1. hexagonal boron nitride, C_B-Va_N complex, at the measured lattice, charge -1, spin 1/2, about C1 symmetry, nucleus: N with 3 B at 1.42 to 1.63 Å, part of the defect, 2.8 Å from the atom with the most spin: HSE06 hybrid DFT (remark: this charge is never the stable one) ¹⁴N A-tensor eigenvalue of smallest magnitude -0.06 MHz, ¹⁴N principal hyperfine coupling constant (middle by magnitude) -0.11 MHz, ¹⁴N HFC tensor principal value of greatest magnitude 0.92 MHz, core-polarization correction to the ¹⁴N Fermi-contact hyperfine coupling -0.18 MHz